Simulation summary

Crystal & Symmetry & Method & DOS at EF [per eV per atom] \\
\hline
Ti4Ge2CO & P-3m1, #164 & r2SCAN meta-GGA & 0.48 \\